Simulation summary

According to r²SCAN, Al2Mg3Tl4 [No. 12] has a reflectance at 589 nm of 83.95 %, a refractive index at 589 nm of 1.517, an extinction coefficient at 589 nm of 5.610, a refractive index at 193 nm of 0.208 and an extinction coefficient at 193 nm of 1.773.
According to LDA, Zr3Fe2Cu [P4/mmm] has a reflectance at 589 nm of 58.88 %, a refractive index at 589 nm of 3.511, an extinction coefficient at 589 nm of 3.716, a refractive index at 193 nm of 1.049 and an extinction coefficient at 193 nm of 2.448.
According to r²SCAN, ordered Ta1.5Nb1.5Pt [No. 155] has a reflectance at 589 nm of 61.92 %, a refractive index at 589 nm of 4.055, an extinction coefficient at 589 nm of 4.129, a refractive index at 193 nm of 2.069 and an extinction coefficient at 193 nm of 2.447.
According to LDA, an I-on-Cl substitution (site 1 of 2) in BrCl5Cs2Ni [No. 107] (20% I substitution) (remark: doubtful) has a reflectance at 589 nm of 22.75 %, a refractive index at 589 nm of 1.852 and an extinction coefficient at 589 nm of 1.206.
According to TM, Ag3Ba2Ge2In2Li [No. 25] has a reflectance at 589 nm of 53.15 %, a refractive index at 589 nm of 1.810, an extinction coefficient at 589 nm of 2.749, a refractive index at 193 nm of 0.902 and an extinction coefficient at 193 nm of 1.616.
At the LAK level, GaLi2Rh [No. 216] shows a reflectance at 589 nm of 65.69 %, a refractive index at 589 nm of 1.742, an extinction coefficient at 589 nm of 3.577 and an extinction coefficient at 193 nm of 1.002.
According to PBEsol, MgSc2SiSn [No. 26] has a reflectance at 589 nm of 50.89 %, a refractive index at 589 nm of 2.986, an extinction coefficient at 589 nm of 2.904, a refractive index at 193 nm of 1.065 and an extinction coefficient at 193 nm of 2.501.
At the revTPSS level, Hf2In4Ga [P4/mbm] shows a reflectance at 589 nm of 54.74 %, a refractive index at 589 nm of 3.476, an extinction coefficient at 589 nm of 3.269, a refractive index at 193 nm of 0.888 and an extinction coefficient at 193 nm of 2.570.
According to PBEsol, an Au-on-Mg substitution in BeMgO4Zn2 [No. 121] (substitution level 1/4) (remark: doubtful) has a reflectance at 589 nm of 12.28 %, a refractive index at 589 nm of 2.042, an extinction coefficient at 589 nm of 0.240, a refractive index at 193 nm of 2.094 and an extinction coefficient at 193 nm of 0.542.
According to PBEsol, Cu2GeSe2Te [No. 36] has a reflectance at 589 nm of 37.89 %, a refractive index at 589 nm of 3.391, an extinction coefficient at 589 nm of 1.599, a refractive index at 193 nm of 2.003 and an extinction coefficient at 193 nm of 2.130.
According to v2-sregTM, rocksalt NZr has a reflectance at 589 nm of 93.69 %, a refractive index at 589 nm of 0.176, an extinction coefficient at 589 nm of 3.125, a refractive index at 193 nm of 2.558 and an extinction coefficient at 193 nm of 1.645.
According to v2-sregTM, Cd2Hg4S3Se3 [No. 8] has a reflectance at 589 nm of 27.77 %, a refractive index at 589 nm of 3.016, an extinction coefficient at 589 nm of 0.757, a refractive index at 193 nm of 2.047 and an extinction coefficient at 193 nm of 1.433.
According to r²SCAN, Co5Ni [No. 6] has a reflectance at 589 nm of 68.41 %, a refractive index at 589 nm of 3.518 and a refractive index at 193 nm of 1.263.
According to PBEsol, AuCo2In6Pd [No. 6] has a reflectance at 589 nm of 57.27 %, a refractive index at 589 nm of 3.785, an extinction coefficient at 589 nm of 3.540, a refractive index at 193 nm of 0.978 and an extinction coefficient at 193 nm of 2.044.
At the r²SCAN level, As6B4GaIn3Sb2 [No. 1] shows a reflectance at 589 nm of 39.00 %, a refractive index at 589 nm of 4.218, an extinction coefficient at 589 nm of 0.658, a refractive index at 193 nm of 1.280 and an extinction coefficient at 193 nm of 2.665.
At the BEEF-vdW level, Al2Ca2MgTl4 [No. 12] shows a reflectance at 589 nm of 69.63 %, a refractive index at 589 nm of 2.462, an extinction coefficient at 589 nm of 4.522, a refractive index at 193 nm of 0.350 and an extinction coefficient at 193 nm of 1.717.
According to PBEsol, a neutral N vacancy (next to 1 Ga and 3 In) in GaIn2N3 [No. 157] (periodic cell with 36 atoms) has a reflectance at 589 nm of 25.06 %, a refractive index at 589 nm of 2.882, an extinction coefficient at 589 nm of 0.560 and a refractive index at 193 nm of 2.075.
According to PBEsol+D3(BJ), a Sb-on-P substitution (site 3 of 3) in AgCa2Cu3P4 [No. 115] (25% Sb substitution) has a reflectance at 589 nm of 43.83 %, an extinction coefficient at 589 nm of 2.277, a refractive index at 193 nm of 1.419 and an extinction coefficient at 193 nm of 1.957.
According to GAM, MoSe8W2Zr [No. 25] has a reflectance at 589 nm of 38.56 %, a refractive index at 589 nm of 4.088, an extinction coefficient at 589 nm of 0.853, a refractive index at 193 nm of 1.674 and an extinction coefficient at 193 nm of 2.118.
According to r²SCAN, cubic perovskite BaRuO3 [Pm-3m] has a reflectance at 589 nm of 12.83 %, a refractive index at 589 nm of 1.947, an extinction coefficient at 589 nm of 0.500, a refractive index at 193 nm of 1.671 and an extinction coefficient at 193 nm of 0.959.
According to PBEsol, AuCl6Cs2Cu [No. 139] (remark: doubtful: two programs disagree under PBEsol) has a reflectance at 589 nm of 8.900 % and an extinction coefficient at 589 nm of 0.653.
According to r²SCAN, CaCu4O6Sr [No. 25] has a reflectance at 589 nm of 13.34 %, a refractive index at 589 nm of 1.615, an extinction coefficient at 589 nm of 0.785, a refractive index at 193 nm of 1.734 and an extinction coefficient at 193 nm of 1.073.
At the r²SCAN level, a Be-on-Si substitution (site 1 of 5) in CSi [No. 156] (5% Be substitution) shows a reflectance at 589 nm of 12.46 %, a refractive index at 589 nm of 2.079, an extinction coefficient at 589 nm of 0.141, a refractive index at 193 nm of 3.721 and an extinction coefficient at 193 nm of 1.081.
At the PBEsol level, CuInNi2 [No. 63] shows a reflectance at 589 nm of 56.70 %, a refractive index at 589 nm of 2.335, an extinction coefficient at 589 nm of 3.232, a refractive index at 193 nm of 1.343 and an extinction coefficient at 193 nm of 2.012.
At the r²SCAN level, VMnNiGa [F-43m] shows a reflectance at 589 nm of 53.12 %, a refractive index at 193 nm of 1.474 and an extinction coefficient at 193 nm of 1.923.
According to r2SCAN+D3(BJ), ordered Cd0.75Hg0.25O [No. 47] has a reflectance at 589 nm of 23.39 %, a refractive index at 589 nm of 2.760, an extinction coefficient at 589 nm of 0.524, a refractive index at 193 nm of 1.846 and an extinction coefficient at 193 nm of 0.949.
At the PBEsol level, a Ca-on-K substitution in Br2ClIn2K [No. 139] (substitution level 1/5) shows a reflectance at 589 nm of 17.99 %, a refractive index at 589 nm of 2.419, an extinction coefficient at 589 nm of 0.330, a refractive index at 193 nm of 1.486 and an extinction coefficient at 193 nm of 1.154.
According to r²SCAN, Ba2Mg6SiGe2 [Amm2] has a reflectance at 589 nm of 49.24 %, a refractive index at 589 nm of 4.215, an extinction coefficient at 589 nm of 2.453, a refractive index at 193 nm of 0.637 and an extinction coefficient at 193 nm of 1.686.
According to rVV10, Hf2P5Ti2 [No. 12] has a reflectance at 589 nm of 46.99 %, a refractive index at 589 nm of 3.241, an extinction coefficient at 589 nm of 2.544, a refractive index at 193 nm of 1.503 and an extinction coefficient at 193 nm of 2.171.
According to PBEsol, a neutral H vacancy in H2NiSeO5 [C2/c] (36-atom cell) has a reflectance at 589 nm of 14.23 %, a refractive index at 589 nm of 2.136, an extinction coefficient at 589 nm of 0.356, a refractive index at 193 nm of 1.757 and an extinction coefficient at 193 nm of 0.705.
According to r²SCAN, YCu4AlGa [I-4m2] has a reflectance at 589 nm of 52.99 %, a refractive index at 193 nm of 1.067 and an extinction coefficient at 193 nm of 1.993.
At the SCAN level, In substituting for Mg in MgPtO3 [R3c] (1 in 8) (remark: doubtful: the moment doesn't fit the electron count, so bands are partly filled on this k-mesh) shows a reflectance at 589 nm of 29.13 %, a refractive index at 589 nm of 3.324, an extinction coefficient at 589 nm of 0.252, a refractive index at 193 nm of 1.201 and an extinction coefficient at 193 nm of 1.290.